Simulation summary

We ran AM05 on tetragonal Ir$_{4}$Pt (I4/m, tetragonal) and found that its density of states within about 0.4 eV of the Fermi energy is 1.045 states/eV per atom.
When trigonal Sn$_{7}$Ge$_{3}$PbSi (P3m1, trigonal) is calculated with GGA-PBEsol, the density of states within about 0.4 eV of the Fermi energy is 0.111 states/eV per atom, the Hill shear modulus is 24.49 GPa, the Young's modulus (Voigt–Reuss–Hill average) is 62.60 GPa, the second-order elastic constant C$_{11}$ is 82.67 GPa, the second-order elastic constant C$_{12}$ is 31.43 GPa and the second-order elastic constant C$_{13}$ is 26.24 GPa.
When Ca2SrMg (Cmmm) is calculated with GGA-PBEsol, the density of states within about 0.4 eV of the Fermi energy is 1.125 states/eV per atom and the max. Γ phonon freq. (computed cell) is 191.0 cm^-1.
We ran r2SCAN+D3(BJ)-ATM on monoclinic Y$_{3}$Zn$_{2}$CdIn$_{6}$ (C2/m, monoclinic) and found that its density of states within about 0.4 eV of the Fermi energy is 0.326 states/eV per atom and its ΔH$_{mix}$ relative to YZnIn$_{2}$ (P4/mmm) and YCdIn$_{2}$ (P4/mmm) is 3.498 meV atom⁻¹.
We ran HSE03 on orthorhombic Zr$_{2}$AgIn (Cmmm, orthorhombic) and found that its density of states within about 0.4 eV of the Fermi energy is 0.696 states/eV per atom.
When La2Ru4SiGe3N2 (Amm2) is calculated with DFT-LDA, the density of states within about 0.4 eV of the Fermi energy is 0.490 states/eV per atom.
When monoclinic Ca$_{4}$LaYSe$_{6}$ (C2/m, monoclinic) is calculated with r2SCAN+SOC, the density of states within about 0.4 eV of the Fermi energy is 0.265 states/eV per atom.
When orthorhombic WRhO$_{4}$ (Cmmm, orthorhombic) is calculated with HSE06 hybrid DFT, the density of states within about 0.4 eV of the Fermi energy is 0.138 states/eV per atom.